| formula | space group | case | functional | remark | result |
|---|---|---|---|---|---|
| trigonal Sn2AsTe | P-3m1 | neutral tin vacancy (next to 6 Te), 36-atom cell, chemical potentials of the pure elements | r²SCAN+SOC | doubtful: it includes the strain energy of another functional's geometry | formation energy 0.2 eV |
| Y4ScCu5 | P4/mmm | - | HSE06 | doubtful: it includes the strain energy of another functional's geometry | formation energy from the elements -0.2 eV atom⁻¹ |